Calculated properties

## In2AlP2As (P3m1)
HSE06 results
E_onset (α = 10 μm⁻¹): 2.756 eV
optical reflectance for 589 nm light: 28.97 %
589 nm refractive index: 3.326
absorption index k at 589 nm: 0.131
193 nm refractive index: 1.693
absorption index k at 193 nm: 2.737

## ReMo3S7Se (P3m1)
r2SCAN+D3(BJ) results
average volume per atom: 18.2 Å³/atom

## Co3Pd2 (P4/mmm)
LDA (VWN) results
total magnetic moment per atom: 1.21 Bohr magnetons per atom

## Mg2NiAl (P63/mmc), uniaxially strained by -0.75% along [1-100]
r2SCAN results
average volume per atom: 16.6 Å³/atom

## Au4Hg3 (Immm)
PBEsol results
average DOS within approximately ±0.2 eV of the Fermi level: 0.293 states/eV per atom

## Mg2Zn3SSe4 (R3m), (10-10) in-plane biaxial strain of +1.5%
r2SCAN results
unit-cell edge length c: 50.52 Å
calculated density: 4.140 g/cm^3
mean NN distance: 2.458 Å
minimum first-shell distance around Zn: 2.350 Å
maximum distance from Zn to its first-shell neighbors: 2.487 Å
(10-10) out-of-plane strain: -1.261 %

## SnHg2ZnTe4 (R3m)
PBEsol results
calculated E_gap: 0.21 eV

## C16H48Ge4In2P2 (P-1)
SOGGA results
effective mass of electrons: 0.51 mₑ